compound & symmetry & system & theory & remark & result \\
\hline
pristine MgO (100) facet & - & Cl atom (bonded to Si, and to Mg of the surface) of intact adsorbed SiMe3Cl, adsorbed at an areal density of 0.71/nm² & r2SCAN ΔSCF on r2SCAN+rVV10 geometries & not checked against measurements; at best metastable, as a reacted form is lower & ΔE$_{B}$(Cl 2p3/2) vs. Si-bound Cl in SiMe3Cl(g) -0.45 eV; initial-state part of the Cl 2p3/2 shift (relative to Cl bonded to Si in gaseous SiMe3Cl) 0.53 eV; final-state (screening) part of the Cl 2p3/2 shift (relative to Cl bonded to Si in gaseous SiMe3Cl) -0.98 eV \\
F-adsorbed Cu(111) (θ = 9.1 F/nm², initially adsorbate-free surface) & - & periodic surface cell, 0.66 nm² in area & r2SCAN+rVV10 & from a provisional projection & baseline mean ICOHP per surviving Cu–Cu back bond, prior to modification, surface Cu that goes on to bond 1 added F -0.86 eV; final-state average ICOHP of the unbroken back bonds to Cu of surface Cu atoms having 1 added F neighbors -0.80 eV \\
alpha-quartz silica & No. 154 & P-P pair (PSi–PSi), charge +1, spin 1/2, about C1 symmetry, nucleus: P with 4 O at 1.56 to 1.93 Å, part of the defect and with the most spin & DFT-HSE06 & this charge is never the stable one & atomic spin population (Voronoi partitioning) 0.537 electrons; atomic s spin population ρ$_{s}$ (PAW sphere) 0.165 electrons; p contribution to the site's PAW-sphere spin magnetisation 0.205 electrons; atomic d spin population ρ$_{d}$ (PAW sphere) 0.025 electrons \\
fluorine substituting for oxygen in amorphous indium gallium zinc oxide (In:Ga:Zn = 4:1:1) & - & charge: +1, species: fluoride, F neighbors: In 2.27 Å, In 2.27 Å, In 2.32 Å & DFT-r2SCAN & a learned potential made the glass & highest local vibrational mode frequency of the defect (harmonic, frozen host) 351 cm-1; Bader charge on that F atom -0.81 e \\
gas-phase dissociative electron attachment e⁻ + Ga(CH2tBu)Cl2 → Ga(CH2tBu)Cl + Cl⁻ & - & - & ωB97M-V//ωB97X-D3(BJ) & not checked against measurements & 0 K thermochemical threshold energy 0.78 eV \\
titanium disilicide & No. 70 & freestanding (001) thin film (t = 1.07 nm), a shortest and c longest, 5 atomic planes, 5.1 ordered H adatoms per nm² on the top side, I ∥ [100] at 300 K & PBEsol on rescaled r2SCAN geometries & not checked against measurements; for the clean film: functionals differ widely on its moments & G$_{bal}$/G$_{bal}$,clean along the same crystal direction 0.842 \\
hydroxylated bixbyite-type In$_{2}$O$_{3}$(111) (3.4 bridging OH nm⁻²) & - & band of the bend of OH bonded to three In (the lower in wavenumber of 2 such; one mode per cell) at the reacting site before the step O-H* + MoO2Cl2 → O-MoO2Cl* + HCl, computational cell 1.8 nm² in area & r2SCAN+rVV10 & such values missed their lab check in r2SCAN+rVV10 & harmonic normal-mode frequency 586 cm-1; harmonic frequency with H replaced by D 437 cm-1 \\
otherwise clean GaAs(001)-β2(2×4) surface & - & reaction CH3* + H* → CH4(g) (recombinative desorption) at a threefold atom at the trench's edge and the dimer atom that it bears (Ga-CH3 and As-H), slab model with a 2.55 nm² lateral cell & HSE06-D3(BJ)//r2SCAN+rVV10 & not checked against measurements; the surface rearranged as it relaxed & reaction energy with products at infinite separation 0.11 eV; reaction energy with products still adsorbed -0.14 eV; E$_{des}$ (product) 0.25 eV \\
β-Si3N4(0001) with 6.0 NH2 and 6.0 NH per nm² & - & Si atom (in Cl5Si2; bonded to 3 Cl and Si) of the adsorbed product of the step N-H* + Si2Cl6 → N-Si(SiCl3)Cl2* + HCl (SiCl3 = trichlorosilyl), coverage 0.67 per nm² & PBEsol ΔSCF on r2SCAN+rVV10 geometries & its lab check passed, but had no case like this; the product may have lower forms & Si 2p3/2 core-level binding energy (CLBE, from the surface's pre-adsorption vacuum level, aligned to one measured peak) 107.27 eV; ΔE$_{B}$(Si 2p3/2) relative to the substrate line 2.72 eV \\
gas-phase reaction Zr(NMe2)3(SMe) → Zr(NMe2)3 + SMe & - & - & r2SCAN-D4//PBE0-D3(BJ) & not checked against measurements & BDE at 298 K 359.4 kJ mol⁻¹ \\
clean Mo(110) surface & - & H2 adsorbed on a full inhibitor layer of benzenethiol (bound by PhSH → C6H5* + S* + ½ H2; 2.0 per nm²), 1.54 nm² of surface per supercell & transition-state theory on rev-vdW-DF2//r2SCAN+rVV10 & r2SCAN+rVV10 missed its lab check on layers' densities and losses & log10 of the rate coefficient for molecular desorption in s⁻¹ at 150 °C 12.9; log10 of the rate coefficient for molecular desorption in s⁻¹ at 250 °C 12.9; log10 of the rate coefficient for molecular desorption in s⁻¹ at 350 °C 12.8; log10 of the rate coefficient for molecular desorption in s⁻¹ at 450 °C 12.8 \\
the gas-phase reaction Si(OMe)3(OAc) → Si(OMe)3 + OAc & - & - & r2SCAN-D4//PBE0-D3(BJ) & not checked against measurements & BDE at 298 K 477.9 kJ mol⁻¹ \\
the gas-phase ion-pair formation e⁻ + Mo(cod)(CO)3 → Mo(cod)(CO)2⁻ + CO⁺ + e⁻ & - & cod: 1,5-cyclooctadiene & B2GP-PLYP-D3(BJ)//ωB97X-D3(BJ) & not checked against measurements & 0 K thermochemical threshold energy 14.98 eV \\
amorphous InGaZnO$_{4}$ film surface with an areal OH density of 6.9/nm² & - & tricarbonyl(trimethylenemethane)ruthenium adsorbed on a full inhibitor layer of butanethiol (bound by BuSH + OH* → C4H9S* + H2O; 5.2 per nm²), 10 Pa gas pressure, 1.16 nm² cell & transition-state theory on rev-vdW-DF2//r2SCAN+rVV10 & not checked against measurements; one patch of a glass that a learned potential made; the slab has a lower form; with estimated vibrations & log10 of the equilibrium fractional coverage by the intact molecule at 250 °C, ignoring reactions -9.9 \\
amorphous HfO$_{2}$ film surface with an areal OH density of 6.7/nm² & - & reaction [C5H9O2]* + Hf(NMe2)4 → NMe2* + [C5H9O2]Hf(NMe2)3* (Hf(NMe2)4 = tetrakis(dimethylamido)hafnium) at a full inhibitor layer of pivalic acid (bound by tBuCOOH + OH* → C5H9O2* + H2O; 3.3 per nm²), less one molecule per cell,, 10 Pa gas pressure, 1.19 nm² cell & transition-state theory on ωB97M-V//r2SCAN+rVV10 & not checked against measurements; from a constrained structure, not a true saddle; in the adsorbed product the ligand only bridges to the surface; one patch of a glass that a learned potential made; the product can fall back, so it assumes a further step that takes 1 s; with estimated vibrations & log10 of the site-normalised net rate (s⁻¹) at 150 °C, parallel reactions not considered -14.0; log10 of the site-normalised net rate (s⁻¹) at 250 °C, parallel reactions not considered -15.3; log10 of the site-normalised net rate (s⁻¹) at 350 °C, parallel reactions not considered -16.2 \\
bare W(110) & - & tetrakis(tert-butoxo)hafnium adsorbed on a full inhibitor layer of 3-hexyne (bound by hexyne → C6H9* + ½ H2; 3.4 per nm²), less one molecule per cell,, 1.48 nm² cell & transition-state theory on r2SCAN+rVV10 & not checked against measurements; with estimated vibrations & activation energy for molecular desorption from the Arrhenius equation at 250 °C 0.96 eV; log10(ν$_{des}$ / s⁻¹) for desorption of the intact molecule at 250 °C 20.8; log10 of the rate coefficient for molecular desorption in s⁻¹ at 150 °C 9.4; log10 of the rate coefficient for molecular desorption in s⁻¹ at 250 °C 11.6; log10 of the rate coefficient for molecular desorption in s⁻¹ at 350 °C 13.1 \\